First-principles data

Task: estimate the LAK ΔSCF on r2SCAN geometries result for a Ga atom (neighbours O at 1.89, 1.89, 1.97 and 2.01 Å; H at 1.62 Å; nearest metal Zn at 2.93 Å; 1.62 Å from the defect) at interstitial H (charge -1; as H on metal; nearest metals Ga at 1.6 Å, Zn at 2.4 Å, Zn at 2.4 Å, Zn at 2.8 Å and In at 3.0 Å) in amorphous InGaZnO4 of low density (5.24 g/cm³) (remark: not checked against measurements; a learned potential made the glass; usually not the lowest form at this charge; without the cell's charged background, about 0.2 eV higher per unit of positive charge).
Answer: Ga 2p core-level binding energy shift relative to the Ga average in the defect-free film -0.56 eV